Computed values

a Ga dangling bond (backed by two As and one O) near the interface of Al2O3 on cation-terminated In0.5Ga0.5As(001), 0.5 Å into the In0.5Ga0.5As from interface 1, the upper cation-terminated (001) face of In0.5Ga0.5As against Al2O3, total charge +1, reaction: Ga-H + H in a bond of the channel → bare Ga + H2 by hybrid DFT (HSE06) (remark: one path at one site in one model; the bonds that change differ from those named; the products have a lower arrangement; not checked against measurements) -> final-state energy relative to the isolated neutral dangling bond, gas-phase H2 and a hole at the In0.5Ga0.5As VBM -0.78 eV